DFT results

Crystal  Symmetry  Case  Method  Density of states within about 0.4 eV of the Fermi level [states/eV per atom]
tetragonal BaAu2GeSn  P4/nmm  V_{Ba}^0, 30-atom cell  HSE06  0.400
tetragonal NiAl8 intermetallic  I4/mmm  Sn_{Al} (next to 11 Al and 1 Ni), 1 in 24  HSE06  0.320